| crystal | symmetry | theory | density [g/cm³] | mean distance to the nearest neighbour [Å] | mean distance from Cu to its 6 nearest neighbours [Å] | mean distance from Ni to its 6 nearest neighbours [Å] |
|---|---|---|---|---|---|---|
| Nb₄CuNiAl₆ | P2/m | DFT (r2SCAN) | 6.079 | 2.591 | 2.489 | 2.445 |